Computed values

Ru2Co3Cu5 (#187) was studied in DFT (PBE), where its volume equals 12 Å³ per atom. TaNb5C6 (Pmm2) was studied in PET-OMAD-S (machine-learned potential), where its volume equals 11 Å³ per atom.